Q: What does PBEsol give for monoclinic hafnium titanate (HfTiO4) [Pc]?
A: The mean atomic volume is 11 Å^3/atom.

Q: What does PBE give for a neutral tin vacancy (V_Sn) in tetragonal Ba2ZrSnO6 [P4/mmm] (supercell size: 40 atoms)?
A: The total spin moment m_s of the cell is 4 μB and the highest spin magnetic moment among all atomic sites is 0.339 μB.

Task: estimate the PBE result for trigonal ScAlP2 [P3m1].
Answer: calculated minimum direct band gap 1.819 eV

Task: estimate the r²SCAN result for the (10-10) surface plane of anti-CdI2-type dititanium oxide (12.9 Å thick layer).
Answer: DOS near E_F (about ±0.2 eV) 0.990 states/eV per atom

Q: What does PET-OMat-S (machine-learned potential) give for rhombohedral InGaMgO4 [R3m]?
A: The mean atomic volume is 12 Å^3/atom.

Q: What does LAK give for a neutral Ag-on-Sn antisite in Li2AgSn [Fm-3m] (32-atom cell)?
A: The DOS near E_F (about ±0.4 eV) is 0.276 states/eV per atom.

Q: What does PBEsol give for SnGe [Pmma]?
A: The mean atomic volume is 29 Å^3/atom.

Q: What does revPBE give for the (100) surface plane of tetragonal Cd5Se4Te [I-4m2] (8.9 Å thick layer)?
A: The ionisation energy is 5.4 eV.

Task: estimate the PBE result for the (0001) surface of WRh3 [P63/mmc] (8.8 Å film).
Answer: DOS near E_F (about ±0.2 eV) 1.161 states/eV per atom

Task: estimate the PBE+D3(BJ) result for an atomically thin sheet of trigonal In2SeS [P-3m1] (1 ML) (remark: doubtful).
Answer: electron affinity (EA) 4.3 eV

Q: What does PBEsol give for the (11-20) surface plane of rhombohedral sodium niobate (NaNbO3) [R3c] (11.0 Å thick layer)?
A: The ionisation energy is 6.5 eV.

Q: What does PBE give for Co2Ni2AsP3 [Pmm2] (remark: doubtful: the cell and its end members may not have kept one structure)?
A: The mixing enthalpy with respect to Pmma CoNiAs2 and Pmma CoNiP2 is 10.31 meV per atom.

Q: What does PBE0@PBE give for a neutral oxygen vacancy (V_O) (next to 2 Ge and 1 Si) in orthorhombic GeSiO4 [Cmmm] (supercell size: 24 atoms)?
A: The calculated max. energy gap near E_F is 4.102 eV and the calculated gap between the highest occupied and lowest unoccupied levels is 4.102 eV.

Task: estimate the r²SCAN result for the (11-20) surface plane of rhombohedral sodium yttrium chloride (Na3YCl6) [R-3] (7.0 Å thick layer).
Answer: ionisation energy 7.4 eV

Task: estimate the CHGNet 0.3.0+D3(BJ) (machine-learned potential) result for Mg6Zn6S5ClSe6 [P3m1] (middle pair).
Answer: pair association energy (negative favors association) 0.258 eV

Q: What does PBE give for a substitutional aluminum impurity at the silicon site (Al_Si) (site 3 of 4) in monoclinic TiPt2NiSi4 [Pm] (12.5% Al doping)?
A: The cell parameter a is 5.467 Å, the length of lattice vector b is 3.557 Å, the lattice parameter c is 6.132 Å, the mean distance between the dopant and its 8 nearest neighbours is 2.602 Å and the volumetric strain based on volume per atom is 0.753 %.

Task: estimate the PBE result for the (110) surface plane of cubic V2HfSi [Fm-3m] (6.5 Å thick layer) (remark: doubtful: it includes the strain energy of another functional's geometry).
Answer: E_surf 2.0 J/m²

Q: What does PBEsol+D3(BJ) give for a substitutional carbon impurity at the nitrogen site (C_N) in w-boron nitride [P6_3mc] (1/18 substitution) (remark: doubtful: it includes the strain energy of another functional's geometry)?
A: The ΔE_sub is 5.3 eV.

Q: What does r2SCAN+rVV10 give for a neutral nitrogen vacancy (V_N) (site 1 of 6) in trigonal In2Ga3AlN6 [P3m1] (supercell size: 48 atoms) (remark: doubtful)?
A: The total spin moment m_s of the cell is 0.250 μB and the highest spin magnetic moment among all atomic sites is 0.009 μB.

Task: estimate the PBE+D3 result for the (110) surface plane of tetragonal AgCuAl2 [P4mm] (5.9 Å thick layer).
Answer: work function Φ 4.4 eV

Q: What does LDA give for cubic Ba3NP [Pm-3m]?
A: The calculated bandgap energy is 0.0 eV.

Task: estimate the PBEsol result for the (010) surface plane of orthorhombic SnSi3 [Fmm2] (H-passivated thin film, t = 19.2 Å).
Answer: calculated minimum direct band gap 0.430 eV

Task: estimate the MACE-MPA-0 (machine-learned potential) result for rhombohedral Sc2InGaO6 [R3].
Answer: bulk modulus 162 GPa

Q: What does PET-OMAD-S (machine-learned potential) give for the (0001) surface plane of C40 tantalum disilicide (11.0 Å thick layer)?
A: The E_surf is 2.3 J/m².